{"compound": "CH2 adsorbed on Si-terminated CoSi2(111) precovered with 5.4 CH3 per nm²", "system": "1.12 nm² cell", "method": "RPBE//rev-vdW-DF2", "remark": "the same calculation in rev-vdW-DF2 missed its lab check on clean surfaces; the surface itself rearranges", "formation energy (reference species: CH4(g), H2(g)) [eV]": 1.26, "ΔΔE_ads vs. clean surface (positive = weaker binding) [eV]": 0.08}
{"compound": "6-layer stack of BN in Ab Bc Ca Bc Ab Bc stacking", "system": "site letters run upward through the stack, cations lowercase and anions uppercase", "method": "r2SCAN+rVV10", "remark": "not checked against measurements", "layer-resolved CBM weight (layer 5, numbered bottom to top) [%]": 9, "layer-resolved CBM weight (layer 6, numbered bottom to top) [%]": 2}
{"compound": "amorphous SiO2 slab with an areal density of 4.1 OH per nm²", "system": "etch step (*O)SiF3 + HCl(g) + H2O(g) → *OH + H2O(g) + SiClF3(g) (HCl breaking the last Si-O back bond, with H2O as the proton's relay; once the site has reacted with 2 HF), bonded neighbors of one Si in the initial state: F (1.56 Å), F (1.57 Å), F (1.57 Å), O (1.60 Å), lateral cell area 1.45 nm²", "method": "ωB97M-V//r2SCAN+rVV10 with a CCSD(T) cluster correction", "remark": "r2SCAN+rVV10 missed its lab check on barriers; one patch of a glass that a learned potential made; one site of one small amorphous model; the surface is metastable, as it has a lower form", "E_a from the adsorbed state [eV]": 1.06, "transition-state energy relative to the separated reactants [eV]": 0.27, "reverse activation energy from the adsorbed products [eV]": 0.50, "highest overall barrier between any state and a later state, with the desorption step counted [eV]": 1.24}
{"compound": "β-Ga2O3", "space_group": "C2/m, monoclinic", "system": "Os incorporated on the Ga sublattice, charge +1, spin 1, on the Ga site with 6 O at a mean 2.00 Å, about Cs symmetry, nucleus: Ga with 4 O at 1.82 to 1.88 Å, 3.38 Å from the atom with the most spin, mean of 2 alike", "method": "HSE", "remark": "the isotropic part lacks core polarization", "⁶⁹Ga isotropic hyperfine coupling [MHz]": 18.4, "⁶⁹Ga anisotropic hyperfine parameter b (A∥ = a + 2b) [MHz]": 1.76}
{"compound": "corundum (Al2O3)", "system": "Mg-Ge pair (Mg_Al–Ge_Al), charge -1, spin 1/2, about C3 symmetry, nucleus: Ge with 6 O at 2.02 to 2.04 Å, part of the defect and with the most spin", "method": "PBEsol on HSE06 geometries", "remark": "this charge is never the stable one", "⁷³Ge NQCC (eQV_zz/h) [MHz]": 3.88, "Voronoi atomic spin population ρ [electrons]": 0.370}
{"compound": "sphalerite (ZnS)", "system": "vacancy-vacancy pair (V_Zn–V_Zn), charge -2, atom: S with 3 Zn at 2.25 to 2.28 Å, 2.2 Å from the defect", "method": "PBEsol ΔSCF on r2SCAN geometries", "remark": "such values missed their lab check, which had only other elements", "S 2p core-level shift (CLS) referenced to the ideal bulk crystal [eV]": -1.58}
{"compound": "Cr segregated at the Σ9 (221)[1-10] symmetric tilt grain boundary in bcc Mo", "system": "lowest-energy interstitial site, one solute atom per 0.89 nm²", "method": "r²SCAN", "remark": "this method missed its lab check", "solute segregation energy, referenced to a substitutional site in bulk Mo (negative values favour segregation) [eV]": -0.64}
{"compound": "bimolecular gas-phase insertion step SiHCl + SiH2I2 → SiH2ClSiHI2", "method": "PW6B95-D3(BJ)//ωB97X-D3(BJ)", "reaction enthalpy ΔH_r (298 K) [kJ/mol]": -196.1}
{"compound": "beta-Si3N4", "space_group": "P63/m", "system": "C on N's site next to Si on N's site, charge -1, spin 1/2, on the N site with 3 Si at a mean 1.73 Å and the N site with 3 Si at a mean 1.73 Å, about C1 symmetry, nucleus: N with 3 Si at 1.71 to 1.75 Å, 1.75 Å from the atom with the most spin", "method": "HSE", "remark": "this charge is never the stable one", "¹⁴N principal hyperfine coupling constant (smallest in magnitude) [MHz]": 42.5, "intermediate-magnitude principal value of the ¹⁴N hyperfine tensor [MHz]": 42.9, "¹⁴N hyperfine A-tensor eigenvalue with the largest absolute value [MHz]": 48.8, "core polarisation term of the ¹⁴N isotropic HFCC [MHz]": -1.09}
{"compound": "GaAs (110) surface, otherwise clean", "system": "reaction AsH2C(CH3)3(g) + CH3* → AsHC(CH3)3* + CH4(g) (exchange with a surface group; the molecule's H atom bonds to the surface group's C atom, and the rest of the molecule stays on the surface) at a surface Ga atom, neighbouring As site occupied by H, cell area 1.35 nm²", "method": "transition-state theory on r2SCAN+rVV10", "remark": "not checked against measurements", "log10 of the rate coefficient in s⁻¹ for crossing the barrier out of the adsorbed state at 400 °C": 3.8, "log10 of the rate coefficient in s⁻¹ for crossing the barrier out of the adsorbed state at 550 °C": 5.3, "log10 of the rate coefficient in s⁻¹ for crossing the barrier out of the adsorbed state at 700 °C": 6.4}
{"compound": "Ta-O bond breaking by OH⁻(aq) in Ta2O5 modeled as a TaO(OH)2-OTaO(OH)2 cluster", "system": "hydrolysis reaction, 2 additional explicit waters, etchant concentration 1 mol/L", "method": "PBE0-D3(BJ)/SMD//B3LYP-D4", "remark": "this method missed its lab check; in ωB97M-V/SMD it lies below a neighboring minimum, so is no barrier from that side; includes the metal's uptake of water; the metal may hold too few waters; forms with a further bridge, which can be much lower, were left out", "relative free energy of the transition state with respect to the separated reactants, Ta-O scission and H transfer at 25 °C [kJ/mol]": -61.4}
{"compound": "diamond cubic Si", "space_group": "Fd-3m", "system": "Au on Si's site next to Te on Si's site, charge +1, spin 1, about C3v symmetry, nucleus: Si with 4 Si at 2.32 to 2.36 Å, 3.69 Å from the atom with the most spin, mean of 3 alike", "method": "PBEsol on HSE06 geometries", "remark": "the ground state is unsure; the isotropic part lacks core polarization", "²⁹Si isotropic hf coupling (A_xx + A_yy + A_zz)/3 [MHz]": 1.69, "axial spin-dipolar term b of the ²⁹Si A-tensor (A∥ = a_iso + 2b) [MHz]": -0.61}